Formula, Space group, System, Theory, Remark, Result
the aqueous cleavage of the Si-N bond of Si(NHSiH3)(NH2)2-NH2 (a cluster model of silicon nitride) by two HF, -, "3 further explicit waters, etchant at 1 mol/L, its parts already together, associative path", LC-ωPBE-D3(BJ)/SMD//B3LYP-D4, this method missed its lab check, "product-complex free energy at 25 °C, referenced to the free reactants -128.9 kJ mol⁻¹"
amorphous Ga-Zn oxide (Ga:Zn = 5:1), -, "O atom (bonded to 3 Ga; 2.92 Å from the defect) at an O vacancy (charge 0; the missing O was bonded to 3 Ga; nearest metals Ga at 1.5 Å, Ga at 1.6 Å, Ga at 2.1 Å, Ga at 3.6 Å and Ga at 3.7 Å)", r²SCAN, not checked against measurements; a learned potential made the glass; with the core hole its sign may differ, "initial-state contribution to the O 1s binding energy shift from the average over O atoms in the defect-free film -0.05 eV; O 1s binding energy shift in the initial-state approximation, relative to the same atom without the defect 0.07 eV"
pristine Ag(111) slab, -, "band of the antisymmetric C-H stretch of CH3 bonded to Si (6 modes per cell) at the reacting site after the step SiMe3(NMe2) → SiMe3* + NMe2*, 1.2 nm² cell", r2SCAN+rVV10, not checked against measurements; the product may have lower forms, absolute IR intensity A per cell (E-field perpendicular to the surface) 21 km/mol
(10-14) surface of CoCl2, -, "reaction Co* + 2 Cl* + 2 HNMe2(g) → Co vacancy + Co(NMe2)2(g) + 2 HCl(g) at a top Co atom (originally bonded to 5 Cl), 1.49 nm² cell", r2SCAN+rVV10, this method missed its lab check on which materials etch, "overall reaction energy, normalised to the number of atoms removed 4.88 eV"
OsAl, Pm-3m, "Be migration by the vacancy mechanism, on Al's site, paired with a vacancy of Al, rich limits set by the pure elements or spontaneous vacancies, ignoring other compounds", RPBE on r2SCAN geometries, the same calculation in r2SCAN missed its lab check; an upper bound; diffusion in real samples may be far faster, "activation energy of diffusion with equilibrium vacancies, Os-rich 5.37 eV; activation energy of diffusion with equilibrium vacancies, Al-rich 6.10 eV"
O vacancy near the amorphous Al2O3/β-Ga2O3(-201) interface, -, "1.4 Å into the amorphous Al2O3 from interface 1, at a site bonded to 3 Al", HSE06, one site in one model; a lower structure may be missing; this method missed its lab check, "effective correlation energy U (negative for negative-U behavior), charge state +1 -0.67 eV"
the aqueous reaction H2O + [Si(OH)3(SiH2BH3)]⁻ → Si(OH)4 + [SiH3(BH3)]⁻, -, "undissociated molecules at 1 mol/L in pure water, no explicit solvent", LC-ωPBE-D3(BJ)/SMD//B3LYP-D4, checked against only a few measurements, Gibbs free energy of reaction at 25 °C -113.5 kJ mol⁻¹
CSi, P63mc, "substitutional F on the C site at the C-core vacancy-type Frank partial, 4H polytype, Burgers vector 1/4[0001], line along ⟨11-20⟩, fault plane (0001), lowest core structure found, one defect per 12.3 Å of line", r²SCAN, not checked against measurements, core-site defect level (+1/0) above bulk Ev 1.23 eV; ε(+3/+1) − E_VBM in the bulk 0.74 eV; ε(+1/0) − E_VBM in the bulk 2.42 eV; ε(0/-1) − E_VBM in the bulk 2.59 eV
rock-salt TiC, Fm-3m, Y on Ti's site, RPBE, not checked against measurements, "diagonal component of the isotropic elastic dipole tensor, P11 = P22 = P33 (positive for lattice expansion) 16.4 eV"
reaction TiCpCl3* → TiCl3* + (Cp)* on Al-terminated Al3Ti(110) precovered with 17.1 Al per nm², -, 1.4 nm² cell, rev-vdW-DF2, "this method missed its lab check on clean surfaces' barriers; the barrier may be too high, as the path starts above the reactants' lowest state; DFT didn't follow the whole path; the clean surface's value is doubtful; it binds differently on the clean surface", "ΔEa,app (covered − clean), with gas-phase reference states 0.91 eV"
amorphous In-Ga-O with In:Ga = 2:1, -, "O atom (bonded to 3 In and 1 Ga at 1.88 to 2.55 Å), defect-free, quenched sample 7", r²SCAN, such values missed their lab check; a learned potential made the glass, C_Q (e²qQ/h) of ¹⁷O -2.80 MHz; asymmetry parameter of the nuclear quadrupole interaction 0.54
zircon-type HfO4Si, -, "N_i center, in the lowest form on its migration path", r²SCAN, not checked against measurements, "relaxation volume for q = +3, EF at the VBM 8.5 Å³; charge-state +3 relaxation volume, Fermi level pinned to the conduction band edge 20.5 Å³"